According to DFT-r2SCAN, La2Au2Cu3Pt (Cm, No. 8) has a mean distance from Cu to its 5 nearest neighbours of 2.637 Å and a mean distance from Pt to its 5 nearest neighbours of 2.784 Å.